Computed values

- ordered Ga0.875Al0.125As (F-43m, No. 216): r2SCAN+SOC undoped Seebeck coefficient with scattering by density of states (600 K) -798 μV/K, undoped Seebeck coefficient with scattering by density of states (900 K) -524 μV/K